Calculated properties

crystal; space group; case; method; remark; result
ordered Ba₀.₅Sr₁.₅Ag₂Se₃; No. 8; -; HISS+SOC; doubtful: it includes the strain energy of another functional's geometry; mixing enthalpy with respect to C2/m Ba₂Ag₂Se₃ and C2/m Sr₂Ag₂Se₃ -7.985 meV per atom
zirconium(IV) sulfide (ZrS₂); No. 227; -; TASK; -; calculated min. direct gap 1.268 eV
indium gallium zinc oxide (InGaZnO₄); No. 160; +1% biaxial strain in the (10-10) plane; r2SCAN; -; V/N 12 Å^3/atom
PtGeSe₂Te₂; No. 2; -; optB88-vdW; doubtful: it includes the strain energy of another functional's geometry; ΔHf -0.2 eV atom⁻¹
Mg2Nb2Ti; I4/mmm; -; mBEEF; -; electronic density of states near the Fermi level (within about 0.2 eV) 0.884 states/eV per atom
Ag₂CdSnSTe₃; No. 8; -; N12; -; V/N 31 Å^3/atom
ScCu2In3; P6/mmm; -; r2SCAN; without LO-TO splitting; highest optical phonon frequency at Γ 248 cm-1
Ti₂MoAl; No. 123; -; WC; -; "electronic density of states near the Fermi level (within about 0.2 eV) 0.672 states/eV per atom; mean carrier speed at the Fermi energy 3.510 10⁵ m/s"
Mg₃PBrI₂; No. 6; -; PBEsol; -; "G_Hill 7.80 GPa; Young's modulus (Voigt–Reuss–Hill average) 20.49 GPa; Poisson's ratio (Hill) 0.314; longitudinal wave velocity of the polycrystalline aggregate 2.996 km s⁻¹; isotropic aggregate VS 1.561 km s⁻¹"
LaPdZnGe₂; No. 119; -; PET-MAD-S 1.6 (machine-learned potential); -; ΔHf -0.8 eV atom⁻¹
manganese disilicide (MnSi₂); No. 181; -; PBEsol+DMFT; -; "maximum long-time d-shell magnetic moment in the paramagnetic phase 0.664 μB; maximum equal-time d-shell moment 1.923 μB; QP mass enhancement 1.804"
TiCo₇; No. 225; -; BLYP; doubtful; ΔHf -0.1 eV atom⁻¹
Zr₂TiCu; No. 123; -; HSE06; -; V/N 19 Å^3/atom
AlIn3; P63/mmc; -; RPA@r²SCAN; doubtful: it includes the strain energy of another functional's geometry; ΔHf 0.1 eV atom⁻¹
LiZnBiF6; P3; -; AM05; doubtful: it includes the strain energy of another functional's geometry; ΔHf -2.4 eV atom⁻¹
LiBa₄AuC₂O₁₀; No. 121; -; MACE-MPA-0 (machine-learned potential); -; "elastic constant C11 115.8 GPa; elastic constant C12 38.32 GPa; elastic constant C13 38.13 GPa; elastic constant C33 93.37 GPa; elastic constant C44 -0.19 GPa"